Bi2OS2 (P4/nmm), C substituting for S (4-fold site), 25% C by DSH (remark: doubtful: the moment doesn't fit the electron count, so bands are partly filled on this k-mesh) => calculated gap between the highest occupied and lowest unoccupied levels 0.000 eV, net spin magnetization integrated over the cell 1.75 μ_B, largest atomic spin magnetic moment 1.167 μ_B
MgZr3C2 (P6_3/mmc) by r2SCAN+D3(BJ) => mean density of states in a window of roughly ±0.4 eV centred on EF 0.515 states/eV per atom
HgZn5Se3Te3 (Cm), chlorine substituting for tellurium (Cl_Te) (site 2 of 3), site fraction 1/9 by SevenNet-l3i5 (machine-learned potential) => substitution energy -0.54 eV
PbAt2 (P63mc), sheet, 1 layer by HISS+SOC => calculated VBM–CBM gap 1.47 eV